Simulation summary

Sc6Sn2C (Fm-3m) by HSEsol → density of states within about 0.2 eV of the Fermi level 0.819 states/eV per atom